First-principles data

orthorhombic Ba2Rh3Sn5 (Ibam), 119Sn Mössbauer resonance by r2SCAN → mean IS (vs. CaSnO3 or SnO2) 1.98 mm/s
hexagonal BaSn6Sr (P-6m2), 119Sn Mössbauer resonance by r2SCAN → mean IS (vs. CaSnO3 or SnO2) 2.49 mm/s
rhombohedral AuSn2Zn (R3m), 119Sn Mössbauer resonance by r2SCAN → mean IS (vs. CaSnO3 or SnO2) 2.68 mm/s
orthorhombic Ba3In6Sn5 (Pmmn), 119Sn Mössbauer resonance by r2SCAN → mean IS (vs. CaSnO3 or SnO2) 2.26 mm/s
monoclinic FeSn2 (C2/m), 119Sn Mössbauer resonance by r2SCAN → mean IS (vs. CaSnO3 or SnO2) 2.32 mm/s
monoclinic AsSb2Sn6Te3 (C2/m), 119Sn Mössbauer resonance by r2SCAN+rVV10 → mean IS (vs. CaSnO3 or SnO2) 2.91 mm/s
TiCo6Sn6 (P6/mmm), 119Sn Mössbauer spectrum by r2SCAN → mean IS (vs. CaSnO3 or SnO2) 1.65 mm/s
Ba2Ir3PtSn4 (P-4m2), 119Sn Mössbauer spectrum by r2SCAN → mean IS (vs. CaSnO3 or SnO2) 1.71 mm/s
orthorhombic Al2Sn3Sr3 (Cmcm), 119Sn Mössbauer resonance by r2SCAN → mean IS (vs. CaSnO3 or SnO2) 1.98 mm/s
La3Pd4Sn7 (C2/m), 119Sn Mössbauer spectrum by r2SCAN → mean IS (vs. CaSnO3 or SnO2) 2.02 mm/s
Sn4AsSe3 (I4/mmm), 119Sn Mössbauer spectrum by r2SCAN+rVV10 → mean IS (vs. CaSnO3 or SnO2) 3.35 mm/s
hexagonal BaMg6Sn4 (P-6m2), 119Sn Mössbauer resonance by r2SCAN → mean IS (vs. CaSnO3 or SnO2) 2.01 mm/s
monoclinic AgSn3Sr2 (Cm), 119Sn Mössbauer resonance by r2SCAN → mean IS (vs. CaSnO3 or SnO2) 2.16 mm/s
tetragonal GeNi4Sn3Sr2 (P-4m2), 119Sn Mössbauer resonance by r2SCAN → mean IS (vs. CaSnO3 or SnO2) 1.81 mm/s
monoclinic Pd4Sn4Sr3 (C2/m), 119Sn Mössbauer resonance by r2SCAN → mean IS (vs. CaSnO3 or SnO2) 1.87 mm/s
La12ZnSn3 (P4/mmm), 119Sn Mössbauer spectrum by r2SCAN → mean IS (vs. CaSnO3 or SnO2) 1.78 mm/s
monoclinic S2Se3Sn4 (C2/m), 119Sn Mössbauer resonance by r2SCAN+rVV10 → mean IS (vs. CaSnO3 or SnO2) 3.11 mm/s
monoclinic As2Se3Sn6Te (C2/m), 119Sn Mössbauer resonance by r2SCAN+rVV10 → mean IS (vs. CaSnO3 or SnO2) 3.19 mm/s
orthorhombic Pd5Sn3 (Cmmm), 119Sn Mössbauer resonance by r2SCAN → mean IS (vs. CaSnO3 or SnO2) 1.64 mm/s
Ca3Pt2Sn7 (Cmmm), 119Sn Mössbauer spectrum by r2SCAN → mean IS (vs. CaSnO3 or SnO2) 2.16 mm/s
orthorhombic Mg6Pt2Sn (Immm), 119Sn Mössbauer resonance by r2SCAN → mean IS (vs. CaSnO3 or SnO2) 1.94 mm/s
CoPd2Sn4 (R-3m), 119Sn Mössbauer spectrum by r2SCAN → mean IS (vs. CaSnO3 or SnO2) 2.05 mm/s
triclinic CoSn2Tb (P-1), 119Sn Mössbauer resonance by r2SCAN → mean IS (vs. CaSnO3 or SnO2) 1.81 mm/s
tetragonal Rh2Sn2Sr (P4/nmm), 119Sn Mössbauer resonance by r2SCAN → mean IS (vs. CaSnO3 or SnO2) 1.73 mm/s